Crystal & Symmetry & Case & Theory & Remark & Result \\
\hline
La5Sn3 & P63/mcm, #193 & - & r2SCAN & - & √⟨u_c²⟩ of La at 298 K 0.120 Å; root-mean-square displacement of lanthanum perpendicular to the c axis at 298 K 0.109 Å; √⟨u_c²⟩ of Sn at 298 K 0.116 Å; root-mean-square displacement of tin perpendicular to the c axis at 298 K 0.098 Å \\
BaCu2SnSe4 & Ama2 & - & r2SCAN + spin-orbit coupling & The undoped crystal's own electrons and holes change the coefficient by 10 μV/K or more up to 10¹⁹ per cm³ at 900 K, and the second set's often at heavier doping and lower temperature too. Those values, of which some even have their sign reversed, hang on the gap, and on giving electrons and holes the same relaxation time. r2SCAN usually makes a gap too narrow. HSE06 gives these bands a gap of 1.50 eV & Seebeck coefficient S_a of the undoped material at 600 K -323 μV K⁻¹; Seebeck coefficient S_a of the undoped material at 900 K -207 μV K⁻¹; thermopower S (undoped, b direction, 600 K) -527 μV K⁻¹; thermopower S (undoped, b direction, 900 K) -309 μV K⁻¹; intrinsic Seebeck coefficient along the c axis at 600 K -599 μV K⁻¹; intrinsic Seebeck coefficient along the c axis at 900 K -385 μV K⁻¹ \\
weberite-type Dy3TaO7 & C2221, #20 & - & r2SCAN & - & square root of the a-axis mean-square displacement of Dy at 298 K 0.072 Å; b-axis RMS displacement of Dy at 298 K 0.069 Å; √⟨u_c²⟩ of Dy at 298 K 0.065 Å; square root of the a-axis mean-square displacement of Ta at 298 K 0.064 Å; b-axis RMS displacement of Ta at 298 K 0.054 Å; √⟨u_c²⟩ of Ta at 298 K 0.055 Å \\
C6H3KN2O4 & Cc & electrons & HSE06 + spin-orbit coupling & - & thermopower at 900 K for a doping level of 1e+18 cm⁻³ -741 μV K⁻¹; thermopower at 900 K for a doping level of 1e+19 cm⁻³ -542 μV K⁻¹; thermopower at 900 K for a doping level of 1e+20 cm⁻³ -344 μV K⁻¹; thermopower at 900 K for a doping level of 1e+21 cm⁻³ -149 μV K⁻¹ \\
ZnInCrS4 & Imma, #74 & - & r2SCAN & - & one-dimensional rms displacement of Zn atoms at 0 K 0.047 Å; one-dimensional rms displacement of In atoms at 0 K 0.039 Å; one-dimensional rms displacement of Cr atoms at 0 K 0.042 Å; one-dimensional rms displacement of S atoms at 0 K 0.048 Å \\
LaCO & C2/m, #12 & - & r2SCAN & - & ε_s 14.3 \\
ZrNb3O6 & R-3, #148 & T = 300 K & r2SCAN & - & upper cut-off frequency enclosing 50% of the integrated spectral thermal conductivity κ(ω) 55 cm⁻¹; upper cut-off frequency enclosing 90% of the integrated spectral thermal conductivity κ(ω) 113 cm⁻¹ \\
SrNi3(CO3)4 & R32, #155 & T = 300 K & r2SCAN+U & - & median MFP of heat-carrying phonons 7.6 nm; median v_g of heat-carrying phonons 2.6 km/s; median lifetime of heat-carrying phonons 2.8 ps \\